Computed values

Compound & System & Method & Remark & ΔE$_{seg}$ from a substitutional site in bulk NiAl (negative = attractive) [eV] \\
\hline
NiAl(110)/O-terminated α-quartz SiO$_2$(0001) coincidence interface with W substituted on Ni sites & substituting for Ni 1.3 Å from the interface plane, one solute atom per 1.74 nm², matched at 15:8 surface cells, rotated by 30°, SiO2 strained by 2.9% and 0.8% & DFT (r2SCAN) & not checked against measurements; an idealized interface, with no sites tried inside the SiO2; the partner has distorted & -1.01 \\
W replacing Ni at the coincidence-site interface joining the (110) face of NiAl to the N-terminated (000-1) face of wurtzite AlN & substituting for Ni 2.7 Å from the interface plane, one solute atom per 0.93 nm², matched at 8:11 surface cells, rotated by 12.4°, AlN strained by 3.7% and -2.7% & DFT (r2SCAN) & not checked against measurements; an idealized interface, with no sites tried inside the AlN & -0.88 \\
Ti replacing Ni at the coincidence heterointerface of NiAl(110) and the Si-terminated (111) face of 3C-SiC & substituting on the most open Ni site, one solute atom per 1.16 nm², matched at 10:14 surface cells, rotated by 10.9°, SiC strained by 1.4% and -0.6% & DFT (r2SCAN) & not checked against measurements; an idealized interface, with no sites tried inside the SiC & -2.29 \\